First-principles data

[SG4] Ta3Nb2CN4 in #156: DOS near EF (about ±0.2 eV) = 0.301 states/eV per atom
[optB88-vdW] C10H8I2N2Pt in #15 (remark: doubtful): hole conductivity effective mass (directional harmonic mean) = 3.099 m_e